First-principles data

DFT (PBEsol) predicts that the (010) face of SiGe (space group Ama2, no. 40) (d_slab = 16.6 Å, hydrogen termination) has an electron affinity of 3.88 eV.
DFT (r2SCAN) predicts that the (010) face of Sn2Ge3SeTe4 (space group Cm, no. 8) (4.2 Å thick film) (remark: doubtful: the k-mesh, or the interpolation on it, may be too coarse) has an electron affinity of 3.87 eV.
HSE06@PBE predicts that the (10-10) face of lithium aluminum gallium oxide Li3Al2GaO6 (space group P31m, no. 157) (9.3 Å thick film) has an electron affinity of 3.53 eV.
LAK predicts that the (11-20) face of Pb2SSe (space group R-3m, no. 166) (4.3 Å thick film) has an electron affinity of 3.00 eV.
HSE06@PBE gives the (11-20) surface of Cd2SSe (space group P3m1) (8.4 Å film) an electron affinity of 4.06 eV.
DFT (r2SCAN) predicts that the (110) face of tetragonal zircon BiVO4 (7.7 Å thick film) has an electron affinity of 5.29 eV.
PBE+D3(BJ) gives a sheet of GeCrTe3 (space group R-3) (2 layers) an electron affinity of 4.62 eV.
HSE06@PBE predicts that a freestanding sheet of In3Se2S (space group Cm, no. 8) (1 monolayer) has an electron affinity of 4.10 eV.
DFT (PBE) predicts that the (100) surface of Ta2O5 (space group Cmmm) (5.8 Å film) has an electron affinity of 3.76 eV. Experiment gives Ta2O5 (phase not stated) an electron affinity of 3.3 eV.
optB88-vdW gives the (11-20) face of InAlAsSb (space group R3m, no. 160) (4.3 Å thick film) an electron affinity of 3.76 eV.
DFT-LDA gives a freestanding sheet of Ga2SeS (space group P3m1, no. 156) (4 layers thick) (remark: doubtful) an electron affinity of 4.84 eV.
DFT (PBE) gives the (11-20) face of MgSnCTe (space group R3m, no. 160) (7.8 Å thick film) an electron affinity of 4.34 eV.